Computed values

[HSE06 hybrid DFT] LiKSeO4 (I-4m2, #119) (remark: doubtful: it includes the strain energy of another functional's geometry): formation energy per atom = -0.61 eV/atom
[WC] Ir3Ca2Si (R-3m, #166) (remark: doubtful: it includes the strain energy of another functional's geometry): formation energy per atom = -0.61 eV/atom
[DFT (PBEsol)] In6ScY (P4/mmm, #123): formation energy per atom = -0.43 eV/atom
[MACE-MPA-0 (machine-learned potential)] PtPdLaGe2 (C2, #5) (remark: doubtful: it relaxed to a cell whose proportions differ from the given one's by over 8%): formation energy per atom = -0.89 eV/atom
[PET-OMat-S (machine-learned potential)] Pt4GeSi (P4/mmm, #123): formation energy per atom = -0.56 eV/atom
[MACE-MPA-0 (machine-learned potential)] Au3Cu3Co2 (P2/m, #10): formation energy per atom = 0.15 eV/atom
[HSE06 hybrid DFT] AgFr2Br6 (Fm-3m, #225) (remark: doubtful: it includes the strain energy of another functional's geometry): formation energy per atom = -0.86 eV/atom
[DFT (PBEsol)] CdGePAs (Pc, #7): formation energy per atom = -0.07 eV/atom